Simulation summary

At the r²SCAN level, BaMg₁₀Zn₂ (Fmmm) shows an average volume per atom of 23.4 Å³/atom.

At the r²SCAN level, Ba₂Pd₆CuGe (C2/m) shows an average volume per atom of 21.4 Å³/atom.